Simulation summary

the transition state of the gas-phase addition WOCl4 + HCl → W(OH)Cl5, singlet path by ωB97X-D3(BJ) => modulus of the imaginary frequency ω‡ 1401 cm^-1, net charge of the first reactant fragment from Hirshfeld population analysis -0.02 e